Calculated properties

r²SCAN run on RuTiSr3O7 (#107) (remark: has imaginary modes) finished: largest imaginary phonon frequency = -146 1/cm
r²SCAN run on Cu3Ti2 (#139) (remark: has imaginary modes) finished: largest imaginary phonon frequency = -66 1/cm, maximum phonon frequency = 284 1/cm
r²SCAN run on pyrochlore cadmium niobate (remark: has imaginary modes) finished: largest imaginary phonon frequency = -100 1/cm, maximum phonon frequency = 904 1/cm
r2SCAN+U run on V2BaO5 (#59) (remark: has imaginary modes) finished: largest imaginary phonon frequency = -33 1/cm, maximum phonon frequency = 995 1/cm, highest long-wavelength LO phonon frequency ω_LO = 994 1/cm
r²SCAN run on BaMg2(BO3)2 (P-1) (remark: has imaginary modes) finished: largest imaginary phonon frequency = -13 1/cm, maximum phonon frequency = 1422 1/cm, highest long-wavelength LO phonon frequency ω_LO = 1421 1/cm
r²SCAN run on Ga16Ir7Zr6 (#225) (remark: has imaginary modes) finished: largest imaginary phonon frequency = -59 1/cm, maximum phonon frequency = 272 1/cm
r2SCAN+rVV10 run on SbS2 (C2/m) (remark: has imaginary modes) finished: largest imaginary phonon frequency = -41 1/cm, maximum phonon frequency = 479 1/cm
r²SCAN run on AuIrS2O8 (#12) (remark: has imaginary modes) finished: largest imaginary phonon frequency = -114 1/cm, maximum phonon frequency = 1244 1/cm
r2SCAN+rVV10 run on Fe2RaSe3 (#6) (remark: has imaginary modes) finished: largest imaginary phonon frequency = -9 1/cm, maximum phonon frequency = 301 1/cm, highest long-wavelength LO phonon frequency ω_LO = 298 1/cm
r2SCAN+U run on MoAl2La3O9 (#164) (remark: has imaginary modes) finished: largest imaginary phonon frequency = -197 1/cm, maximum phonon frequency = 829 1/cm
r2SCAN+U run on Ca2VF8 (C2/m) (remark: has imaginary modes) finished: largest imaginary phonon frequency = -26 1/cm, maximum phonon frequency = 775 1/cm, highest long-wavelength LO phonon frequency ω_LO = 775 1/cm
r2SCAN+rVV10 run on GaInAu2Se4 (#82) (remark: has imaginary modes) finished: largest imaginary phonon frequency = -28 1/cm
r2SCAN+U run on Mn2Bi3Sb3O14 (#166) (remark: has imaginary modes) finished: largest imaginary phonon frequency = -64 1/cm, maximum phonon frequency = 790 1/cm
r2SCAN+U run on VBaF4 (#63) (remark: has imaginary modes) finished: largest imaginary phonon frequency = -93 1/cm, maximum phonon frequency = 600 1/cm, highest long-wavelength LO phonon frequency ω_LO = 600 1/cm
r2SCAN+rVV10 run on FeGeOSe (#29) (remark: has imaginary modes) finished: largest imaginary phonon frequency = -20 1/cm
r²SCAN run on KYSe2O8 (#12) (remark: has imaginary modes) finished: largest imaginary phonon frequency = -29 1/cm, maximum phonon frequency = 980 1/cm, highest long-wavelength LO phonon frequency ω_LO = 979 1/cm
r2SCAN+rVV10 run on TiAg3Se4 (#215) (remark: has imaginary modes) finished: largest imaginary phonon frequency = -14 1/cm, maximum phonon frequency = 319 1/cm
r2SCAN+rVV10 run on AgSb2TeS3 (#166) (remark: has imaginary modes) finished: largest imaginary phonon frequency = -33 1/cm, maximum phonon frequency = 306 1/cm
r2SCAN+rVV10 run on C8H16B2CaN4 (#68) (remark: has imaginary modes) finished: largest imaginary phonon frequency = -123 1/cm, maximum phonon frequency = 3191 1/cm
r2SCAN+rVV10 run on In2GeSe4 (#12) (remark: has imaginary modes) finished: largest imaginary phonon frequency = -44 1/cm, maximum phonon frequency = 211 1/cm, highest long-wavelength LO phonon frequency ω_LO = 209 1/cm
r2SCAN+rVV10 run on MnSb4Se7 (#12) (remark: has imaginary modes) finished: largest imaginary phonon frequency = -37 1/cm, maximum phonon frequency = 233 1/cm, highest long-wavelength LO phonon frequency ω_LO = 233 1/cm
r²SCAN run on NbGaCa2O6 (#12) (remark: has imaginary modes) finished: largest imaginary phonon frequency = -117 1/cm, maximum phonon frequency = 827 1/cm
r²SCAN run on OsTb3O7 (#63) (remark: has imaginary modes) finished: largest imaginary phonon frequency = -50 1/cm, maximum phonon frequency = 862 1/cm
r²SCAN run on RhSrF5 (#15) (remark: has imaginary modes) finished: largest imaginary phonon frequency = -39 1/cm, maximum phonon frequency = 643 1/cm, highest long-wavelength LO phonon frequency ω_LO = 643 1/cm